{"compound": "TiCo5Al4", "space_group": "P4/mmm", "method": "r²SCAN", "remark": "doubtful: the cells may be in different spin or electronic states, so their differences needn't come from the stated change", "mean density of states in a window of roughly ±0.4 eV centred on EF [states/eV per atom]": 0.609, "maximum site-projected spin moment [μ_B]": 0.000}
{"compound": "Sc3As2Te", "space_group": "I4/mmm", "method": "r²SCAN", "mean density of states in a window of roughly ±0.4 eV centred on EF [states/eV per atom]": 0.354}